Simulation summary

* NbAs$_{2}$ [I4/mmm, No. 139], neutral vacant Nb site (Va$_{\mathrm{Nb}}$), in the niobium-rich limit, using a cell of 27 atoms: DFT-LDA (remark: doubtful: it includes the strain energy of another functional's geometry) E$_{form}$ 2.36 eV
* 1T-PtSe$_{2}$, isolated sheet, 2-layer slab: PBE+D3(BJ) E$_{vac}$ − E$_{CBM}$ 4.57 eV
* RbMnTe2 [I-4m2]: AM05 density of electronic states g(E) within roughly 0.2 eV on either side of the Fermi level 0.399 states/eV per atom, Fermi velocity averaged over the Fermi surface 3.892 10⁵ m/s, spin polarization near the Fermi level 100 %, largest local spin magnetic moment μ$_{spin}$ 4.080 μ_B
* GaAl$_{5}$(100) slab [C2/m, No. 12], 18.1 Å thick film: MACE-MPA-0 (machine-learned potential) surface formation energy 1.02 J/m²
* YPtSb [F-43m], (110) surface, 13.8 Å film: DFT-LDA (remark: doubtful: it includes the strain energy of another functional's geometry) surface formation energy 1.41 J/m²
* Cu$_{2}$CdSnO$_{4}$ [P312, No. 149], neutral vacant Cu site (Va$_{\mathrm{Cu}}$), 24-site supercell: GGA-PBEsol (remark: doubtful) density of electronic states g(E) within roughly 0.4 eV on either side of the Fermi level 0.305 states/eV per atom
* SrTa2NbC6 [Cm]: PET-MAD-S 1.6 (machine-learned potential) E$_{form}$ -0.04 eV/atom
* WAl12 [Im-3], neutral Al interstitial, 26-atom cell, Al-rich: MACE-MPA-0 (machine-learned potential) E$_{form}$ 2.13 eV
* CoSi$_{2}$, film with its surfaces parallel to the (111) planes, thickness of about 12 Å, with substitution of the outermost Si by Cu: GGA-PBE (remark: doubtful) density of electronic states g(E) within roughly 0.2 eV on either side of the Fermi level 0.456 states/eV per atom
* InGa4As4P [I-4]: PET-OMat-S+D3(BJ) (machine-learned potential) G$_{Hill}$ 36.83 GPa, isotropic Young's modulus in the Voigt–Reuss–Hill (VRH) scheme 92.90 GPa, c$_{11}$ 105.5 GPa, c$_{12}$ 39.43 GPa, c$_{13}$ 48.68 GPa, c$_{33}$ 98.69 GPa
* ordered K$_{0.5}$Na$_{0.5}$Pd$_{2}$O$_{3}$ [R3m, No. 160]: SCAN theoretical E$_{gap}$ 0.44 eV
* ZrSi$_{5}$C$_{6}$ [R3, No. 146], N at the C position (N$_{\mathrm{C}}$) (site 4 of 4), with 16.7% nitrogen: mBJ theoretical largest gap near E$_{F}$ 1.804 eV, theoretical E$_{LUMO}$ − E$_{HOMO}$ 0.000 eV
* PbSiGe$_{2}$ [Pmn2$_{1}$, No. 31]: GGA-PBE density of electronic states g(E) within roughly 0.4 eV on either side of the Fermi level 0.134 states/eV per atom
* Sn3S2Se [P-3m1], neutral Se interstitial, 24-atom cell: GGA-PBEsol maximum atomic displacement in the host lattice 0.601 Å
* ordered PbZr$_{0.5}$Ti$_{0.5}$O$_{3}$ [Amm2, No. 38], neutral vacant O site (Va$_{\mathrm{O}}$) (next to 2 Zr), 30-atom cell, chemical potentials of the pure elements: GGA-PBE (remark: doubtful: it includes the strain energy of another functional's geometry) E$_{form}$ 4.87 eV
* SiO$_{2}$, film with its surfaces parallel to the (100) planes, thickness of about 8 Å, with substitution of the outermost O by S: GGA-PBE E$_{vac}$ − E$_{CBM}$ 2.11 eV